DFT (r2SCAN) run on strontium copper oxide (SrCu2O2) in I41/amd, under biaxial strain of +1% in the (110) plane finished: elastic strain energy = 1.222 meV/atom, mean in-plane stress σ∥ (positive = tensile) = 1.411 GPa
PET-OMat-S+D3(BJ) (machine-learned potential) run on cubic zinc peroxide, +3% strain along the [110] axis, no transverse cell relaxation finished: elastic strain energy = 5.817 meV/atom, uniaxial normal stress (compression negative) = 6.134 GPa
DFT (r2SCAN) run on Ge4Sn4S2Te5Se in P2/m, +1.5% biaxial strain in the (001) plane finished: elastic strain energy = 2.871 meV/atom, mean in-plane stress σ∥ (positive = tensile) = 1.203 GPa
EAM (force field) run on Mo6Ni7 in R-3m, +1% uniaxial strain along [1-100] finished: elastic strain energy = 0.966 meV/atom, uniaxial normal stress (compression negative) = 2.305 GPa
PET-OMat-S (machine-learned potential) run on Na2Ba2UO2S4 in P-1, under biaxial strain of +1.5% in the (001) plane finished: elastic strain energy = 1.882 meV/atom, mean in-plane stress σ∥ (positive = tensile) = 0.831 GPa
DFT (PBEsol) run on Sc6IrCo5 intermetallic in Cmmm, +4.5% strain along the [001] axis, no transverse cell relaxation (remark: doubtful) finished: elastic strain energy = 16.63 meV/atom
DFT (PBEsol) run on MnCo7 intermetallic in Fm-3m, under biaxial strain of +2% in the (001) plane (remark: doubtful) finished: elastic strain energy = 6.809 meV/atom
SevenNet-l3i5 (machine-learned potential) run on Cs2HgSe2 in C2/m, -1.2% biaxial strain in the (001) plane (remark: doubtful) finished: elastic strain energy = 0.926 meV/atom, mean in-plane stress σ∥ (positive = tensile) = -0.261 GPa